According to HSE06, Sr on Ga's site in GaAl7N8 (Cm) (an ordered alloy) has a closest strontium–nitrogen distance, charge state +2 of 2.27 Å, a strontium displacement from the lattice site in the +2 charge state of 0.14 Å, a closest strontium–nitrogen distance, charge state +1 of 2.28 Å, a strontium displacement from the lattice site in the +1 charge state of 0.16 Å, a closest strontium–nitrogen distance, charge state 0 of 2.28 Å and a strontium displacement from the lattice site in the 0 charge state of 0.16 Å.